Simulation summary

## BaBr2O6 (C2/c), positive charge carriers (holes)
HSE06 with spin–orbit coupling results
Seebeck coefficient S at T = 300 K and doping concentration 1e+18 cm⁻³: 742 uV/K
Seebeck coefficient S at T = 300 K and doping concentration 1e+19 cm⁻³: 543 uV/K
Seebeck coefficient S at T = 300 K and doping concentration 1e+20 cm⁻³: 346 uV/K
Seebeck coefficient S at T = 300 K and doping concentration 1e+21 cm⁻³: 159 uV/K

## Al2(Se2O5)(SeO3)2 (Pc), at 600 K
r2SCAN results
lattice thermal conductivity (kL): 2.0 W/(m K)
isotopically pure lattice thermal conductivity: 2.0 W/(m K)
κph with boundary scattering for 100 nm grains: 1.7 W/(m K)
lattice thermal diffusivity: 0.72 mm²/s
CV: 2.81 MJ/(m³ K)
heat-capacity-weighted anharmonic phonon linewidth as a percentage of frequency: 4.6

## SrZn2 (Imma)
r2SCAN results
energy below which phonons contribute half of the electrical resistivity at 77 K: 9.5 meV

## LaHfF7 (P21)
r2SCAN results
hole polaron coupling constant (Froehlich alpha): 26.0
mean LO phonon frequency ωLO: 49 meV

## Mn3O8Ti (P63mc), absolute temperature 600 K
r²SCAN+U results
cutoff frequency for 50% of the phonon heat transport: 81 cm^-1
cutoff frequency for 90% of the phonon heat transport: 166 cm^-1

## Ba2BiMnS5 (Cmc21)
r²SCAN+rVV10 results
mean Ba on-site force constant: 73 N/m
mean Bi on-site force constant: 100 N/m
mean Mn on-site force constant: 147 N/m
mean S on-site force constant: 79 N/m

## ilmenite-type GeMgO3
r2SCAN results
highest infrared-active longitudinal optical mode frequency: 758 cm^-1

## ordered Zr0.5Ti0.5O2 (P2/c), absolute temperature 300 K
r2SCAN results
frequency at which the normalised accumulated lattice thermal conductivity for 100 nm crystallites reaches 50%: 128 cm^-1
frequency at which the normalised accumulated lattice thermal conductivity for 100 nm crystallites reaches 90%: 373 cm^-1